formula  space group  system  functional  remark  result
(013) GaMgAg2F7 surface  Imma  top layer 2 F, then F and Ag3Ga, from the bulk band edges  HSE  -  ionisation energy 7.68 eV
arsenic selenide  C2/m  phosphorus substituting for selenium (P_Se), 4i position, fractional coordinates 0.27, 0, 0.33  r2SCAN+rVV10 with HSE06 band edges  -  E(-1/+1) - E_VBM 0.16 eV; E_CBM - E(-1/+1) 0.89 eV
(011) Co2TaB surface  P2_1/c  top layer Co, then B  r²SCAN  -  vertical relaxation of surface cobalt (negative towards the centre of the slab) -0.12 Å
Hg2Ge2AsP3  C2  self-trapped electron  r²SCAN  no self-trapped carrier was found  stabilisation energy of the self-trapped state 0.00 eV
wurtzite AlN  P63mc  Be on Al's site next to Y on Al's site  HSE  the host may rearrange around Be_Al–Y_Al(+1)  E(0/+1) - E_VBM 0.32 eV; E_CBM - E(0/+1) 5.28 eV
monoclinic Bi2Te4O11  -  antimony substituting for tellurium (Sb_Te), Wyck. 4e, frac. coords [0.18, 0.64, 0.07]  r2SCAN with HSE06 band edges  -  E(-1/+1) - E_VBM 1.72 eV; E_CBM - E(-1/+1) 2.34 eV
Ag3Hf2F14  P-1  (110) surface, ending in F over Ag, from the bulk band edges  HSE  -  ionisation energy 9.28 eV
Sn2IF3  Cmcm  (172) surface, ending in Sn0.5I0.5 (out of Sn2IF3) over Sn1.5I0.5F3 (out of Sn2IF3) and Sn2IF3  r²SCAN  -  theoretical band gap energy at the crystal face 2.81 eV
4H-silicon carbide  P6_3mc  boron–magnesium defect pair (B_C–Mg_Si)  HSE  B_C–Mg_Si(+3) can rearrange into a lower defect; B_C–Mg_Si can rearrange into a lower defect  total magnetic moment in charge state +3 0 Bohr magnetons
BiYOS2  P4/nmm  -  r2SCAN+rVV10  -  energy cost of exfoliation per unit area (ΔE_exf) 35.1 meV Å⁻²; E_exf 53 meV per atom; IE (monolayer) 5.00 eV; monolayer EA 4.02 eV
Ga2Ir  Cmcm  Ga_Ir + Ir_Ga antisite pair, charge: 0  r²SCAN  -  formation energy of a close antisite pair 1.98 eV
Dy2OS2  Pnma  dysprosium vacancy (V_Dy), 4c (0.16, 0.25, 0.76)  r2SCAN with HSE06 band edges  further charges may be stable  zero-phonon line energy E_ZPL for capture of a hole by the defect with charge 0 1.64 eV; reorganisation energy λ for hole capture by a centre of charge 0 1.31 eV; mean phonon energy of the q → q + 1 hole-capture transition with q = 0 20 meV; Huang–Rhys factor (lower bound) for hole capture in the 0 charge state 65.6; ΔEb (classical, nonradiative hole capture, q = 0) 0.02 eV
Al4Y2Sr6O15  C2  aluminum antisite on the yttrium site (Al_Y), under the most favorable growth conditions for the defect  r2SCAN with HSE06 band edges  further charges may be stable  defect formation energy at the valence band maximum (q = 0) 1.22 eV; defect formation energy at the valence band maximum (q = -1) 6.78 eV; defect formation energy at the valence band maximum (q = -2) 11.98 eV
tetragonal BTO  P4mm  interstitial molybdenum (Mo_i)  r2SCAN with HSE06 band edges  further charges may be stable; By its imaginary polar vibration the perfect crystal would distort at 0 K, and these numbers are for the undistorted form  unpaired-electron count n_unp at a net charge of +6 0.00; unpaired-electron count n_unp at a net charge of +5 1; unpaired-electron count n_unp at a net charge of +4 2; unpaired-electron count n_unp at a net charge of +2 4; unpaired-electron count n_unp at a net charge of +1 3
α-Si3N4  P31c  B on Si's site, site 6c at 0.09 0.83 0.29  HSE  further charges may be stable  PL band width W(300 K) for electron capture by the 0 state 0.67 eV
Hf2TiTe6  C2/m  -  r2SCAN+rVV10  -  average volume per atom 30.6 Å^3/atom